Calculated properties

magnesium hafnate (space group #99)
functional: optB88-vdW
average electron effective mass: 0.40 m_0

Au$_{3}$In$_{4}$Sn$_{2}$ (space group #164), uniaxially strained by +0.75% along [0001]
functional: r2SCAN
volume: 24 Å3/atom